1. IrFeSb₆ (C2/m, no. 12): r2SCAN+rVV10 Sb 5p orbital occupancy per atom 3.3, occupied Sb 5p band center relative to the Fermi level -3.10 eV
2. Y6PtAg5 (Cmmm): r2SCAN meta-GGA ε2 at 3 eV excluding the intraband (Drude) term 5.1, ε2 at 5 eV excluding the intraband (Drude) term 6.7
3. VRh2Cu (Fm-3m): r2SCAN meta-GGA electronic DOS at the Fermi energy 0.25 per eV per atom
4. In₂CuPS₂ (I4̄m2, no. 119): r2SCAN meta-GGA average partial charge on copper by Bader partitioning 0.52 e, average partial charge on indium by Bader partitioning 1.14 e, average partial charge on phosphorus by Bader partitioning -0.97 e, average partial charge on sulfur by Bader partitioning -0.92 e
5. ZnSc₂ (P6₃/mmc, no. 194): r2SCAN meta-GGA total magnetic moment per atom 0.00 Bohr magnetons per atom
6. La₂SrBr₈ (C2/m, no. 12): r2SCAN+rVV10 V/N 32.8 Å^3/atom
7. Al₃Fe₄Nb (P4/mmm, no. 123): r2SCAN meta-GGA electronic DOS at the Fermi energy 0.63 per eV per atom
8. KRe2O4F7 (P2/c): HSE06 hybrid DFT calculated E_gap 4.80 eV
9. Be₃Ca₂Cs₂F₁₂ (P2₁3, no. 198): r2SCAN meta-GGA E_form -3.69 eV atom⁻¹
10. Al₃CrZr₂ (P6₃/mmc, no. 194): r2SCAN meta-GGA plasma energy 2.73 eV, Fermi velocity vF (rms) 3.31 ×10⁵ m/s, electrical resistivity times electron MFP 23.9 ×10⁻¹⁶ Ω m², ωp,min 2.36 eV, largest intraband plasma frequency 3.35 eV, ρλ along the most favorable axis 16.8 ×10⁻¹⁶ Ω m²
11. CoCsSbCl₆ (P312, no. 149): r2SCAN+U+rVV10 me* in the ab plane 20 m_e
12. Pd₆Ca₂SiB (R3̄m, no. 166): r2SCAN meta-GGA EFG Vzz (Ca) 0.73 ×10²¹ V/m², calcium electric field gradient (EFG) asymmetry parameter 0.00, Ca NQCC (absolute value) 0.721 MHz, max. NQR freq. (Ca) 0.154 MHz, EFG Vzz (Pd) -8.10 ×10²¹ V/m², palladium electric field gradient (EFG) asymmetry parameter 0.26